## Cu3C [R-3c]
DFT-PBEsol results
E_f: 0.62 eV/atom

## W2C3 [Cmcm]
DFT-r2SCAN results
E_f: 0.87 eV/atom

## tetragonal La2PdPtGa2N2 [P-4m2], superlattice with a 1 + 1 repeat
DFT-HSE06 results
remark: doubtful: it includes the strain energy of another functional's geometry
E_f: -1.10 eV/atom

## cubic CdHfPd2 intermetallic [Fm-3m]
rSCAN results
remark: doubtful: it includes the strain energy of another functional's geometry
E_f: -0.63 eV/atom

## cubic W3Sn intermetallic [Pm-3n]
DFT-HSE06 results
E_f: 0.40 eV/atom

## tetragonal Co4CuAg intermetallic [P4/mmm], superlattice with a 1 + 1 repeat
WC results
E_f: 0.20 eV/atom

## orthorhombic ordered Ga2Se2Te0.5S0.5 [Imm2], superlattice with a 1 + 1 repeat
r2SCAN+rVV10 results
remark: doubtful: it includes the strain energy of another functional's geometry
E_f: -0.64 eV/atom

## orthorhombic ordered TiFe2Al0.5Ga0.5 [Pmma], superlattice with a 2 + 2 repeat
DFT-r2SCAN results
remark: doubtful
E_f: -0.16 eV/atom

## WB2 [R-3m]
DFT-PBEsol results
E_f: -0.38 eV/atom

## tetragonal ordered Hf0.5Ti0.5Pd3 [P4/mmm], superlattice with a 2 + 2 repeat
DFT-r2SCAN results
E_f: -0.77 eV/atom

## CrIrNi [P21/m]
MACE-MPA-0 (machine-learned potential) results
E_f: -0.12 eV/atom

## trigonal IrTeF [P3m1]
rev-vdW-DF2 results
remark: doubtful: two programs disagree under rev-vdW-DF2
E_f: -0.62 eV/atom